{"compound": "TiZrCu2", "space_group": "P4mm", "method": "DFT-HSE06", "D(E) averaged from about 0.2 eV below to about 0.2 eV above EF [states/eV per atom]": 0.493, "mean Fermi speed [10⁵ m/s]": 4.806, "VRH shear modulus G [GPa]": 59.90, "VRH-averaged elastic modulus E [GPa]": 155.1, "C11 [GPa]": 181.9, "C12 [GPa]": 87.91}
{"compound": "Ag2CaSiSSe3", "space_group": "Cm", "method": "PET-OMat-S (machine-learned potential)", "remark": "without LO-TO splitting", "maximum zone-center phonon frequency (no LO-TO splitting) [cm⁻¹]": 460}
{"compound": "barium nickel zinc fluoride BaNiZnF6", "space_group": "P312", "method": "rMS-RPBEl", "volume [Å3/atom]": 16.2}
{"compound": "intermetallic Co4Ir2Ni3", "space_group": "C2/m", "method": "DFT-HSE06", "remark": "doubtful: the cell isn't fully relaxed", "theoretical E_gap [eV]": 0.00}